Simulation summary

Q: What does r²SCAN give for Ba3SSe2 (P-3m1)?
A: The mean electron mass is 0.43 electron masses.